Calculated properties

[DFT-PBEsol] Cu2RhBr6 (R-3), fixed Cu2RhCl6 cell: magnetization M = 0.11 Bohr magnetons per atom